When beta-Ca3N2 is calculated with a fit to the RPA's screening (on r2SCAN's bands), the range-separation parameter μ is 1.27 Å⁻¹.

We ran a fit to the RPA's screening (on r2SCAN's bands) on Cl1 K1 O3 in P-6 and found that its range-separation parameter μ is 1.31 Å⁻¹.

We ran a fit to the RPA's screening (on r2SCAN's bands) on Nb1 O5 P1 in C2/c and found that its range-separation parameter μ is 1.40 Å⁻¹.

When Al1 O4 P1 in Pnma is calculated with a fit to the RPA's screening (on r2SCAN's bands), the range-separation parameter μ is 1.47 Å⁻¹.

We ran a fit to the RPA's screening (on r2SCAN's bands) on Rb3 S2 Se1 in Immm and found that its range-separation parameter μ is 1.15 Å⁻¹.

We ran a fit to the RPA's screening (on r2SCAN's bands) on Mg3 Mo1 N4 in Fmm2 and found that its range-separation parameter μ is 1.40 Å⁻¹.

When BiOF in I41md is calculated with a fit to the RPA's screening (on r2SCAN's bands), the range-separation parameter μ is 1.16 Å⁻¹.

We ran a fit to the RPA's screening (on r2SCAN's bands) on LuAlB2O6 in C2/c and found that its range-separation parameter μ is 1.55 Å⁻¹.